Calculated properties

Calculations on a surface Ir atom (bonded to 9 Ir, and to Cl of the adsorbate; level with the adsorbate-free surface's top heavy atom; one of 4 alike) beside reacted GaCl3 (split into Cl2Ga (on Ir) and Cl (on Ir)) on bare Ir(111) slab (adsorbed at a surface density of 0.98 × 10¹⁴ per cm²) with RPBE ΔSCF on r2SCAN+rVV10 geometries (remark: its lab check passed, but had no case like this; other products may be lower) yield an Ir 4f7/2 core-electron binding energy (CEBE) from EF on a scale anchored to one measured line of 60.48 eV and an Ir 4f7/2 binding energy shift relative to the substrate peak of -0.33 eV.